| formula | symmetry | case | experiment | functional | remark | result |
|---|---|---|---|---|---|---|
| Sn<sub>3</sub>InLu<sub>2</sub>O<sub>6</sub> | C2/m, No. 12 | - | - | r²SCAN | - | electronic density of states near the Fermi level (within about 0.4 eV) 0.124 states/eV per atom; G<sub>Hill</sub> 50.00 GPa; isotropic Young's modulus in the Voigt–Reuss–Hill (VRH) scheme 131.3 GPa; Poisson's ratio (Hill) 0.314; longitudinal sound velocity v<sub>l</sub> (polycrystalline) 4.867 km/s; polycrystalline transverse sound velocity 2.537 km/s |
| CdSr<sub>2</sub>C<sub>3</sub>N<sub>6</sub> | C2/m, No. 12 | - | - | GGA-PBEsol | - | bulk elastic modulus 72 GPa |
| In<sub>3</sub>Ga<sub>2</sub>As<sub>2</sub>Bi<sub>3</sub> | R3m, No. 160 | - | - | GGA-PBEsol | - | V/N 31 Å^3/atom |
| Y<sub>4</sub>PAsBiSb | P2/m, No. 10 | - | - | r²SCAN | - | computed electronic band gap 0.0 eV |
| BiSrBS<sub>4</sub> | C2/m, No. 12 | - | - | r2SCAN+D3(BJ)-ATM | doubtful: it includes the strain energy of another functional's geometry | formation energy per atom -1.1 eV/atom |
| rutile-type IrO<sub>2</sub> | - | - | resistivity = 50 μΩ cm (300 K) | GGA-PBEsol | - | intrinsic resistivity at 300 K 8 μΩ·cm |
| In<sub>2</sub>Au<sub>2</sub>Co | P3m1, No. 156 | - | - | r²SCAN | - | electronic density of states near the Fermi level (within about 0.2 eV) 0.387 states/eV per atom; degree of spin polarisation around E<sub>F</sub> -17.63 %; maximum spin magnetic moment on a single atom 1.696 μ_B |
| Fr2AgGaF6 | Fm-3m | - | - | r2SCAN+D3(BJ)-ATM | - | V/N 17 Å^3/atom |
| Pb<sub>2</sub>FeLiO<sub>6</sub> | R3, No. 146 | - | - | r²SCAN | - | lowest ω<sub>opt</sub>(Γ) (< 0 if imaginary) -309.2 cm^-1 |
| K2NaI2Br | Immm | - | - | vdW-DF | doubtful: the cell and its end members may not have kept one structure | excess enthalpy over a mechanical mixture of Immm K<sub>2</sub>NaI<sub>3</sub> and Immm K<sub>2</sub>NaBr<sub>3</sub> 6.669 meV atom⁻¹ |
| Al<sub>3</sub>MgBa | I-4m2, No. 119 | - | - | optB88-vdW | without LO-TO splitting | highest-frequency Γ mode without LO–TO splitting 311 cm^-1 |
| PbSn<sub>2</sub>Ca<sub>3</sub>S<sub>6</sub> | C2/m, No. 12 | - | - | GGA-PBEsol | - | bulk elastic modulus 61 GPa |
| SnPbTe<sub>2</sub> | R3m, No. 160 | -1.2% uniaxial strain along [1-100] | - | HISS | - | computed smallest valence-to-conduction band gap at the same k-point 1.452 eV; energy relative to the unstrained structure 0.615 meV atom⁻¹; uniaxial normal stress (compression negative) -0.472 GPa |
| Pt<sub>2</sub>LaSrSb<sub>2</sub> | P-3m1, No. 164 | - | - | r²SCAN | - | lowest ω<sub>opt</sub>(Γ) (< 0 if imaginary) 38.90 cm^-1 |
| ordered Ga<sub>0.2</sub>Al<sub>0.8</sub>As<sub>0.8</sub>Sb<sub>0.2</sub> | I-4m2, No. 119 | - | - | evGW0@PBEsol | - | computed electronic band gap 1.6 eV |
| Na2SnF6 | P-31m | - | - | r2SCAN+D3(BJ)-ATM | - | direction-averaged optical dielectric constant 1.964; directionally averaged long-wavelength refractive index 1.401; birefringence Δn (n<sub>e</sub> − n<sub>o</sub>) 0.002 |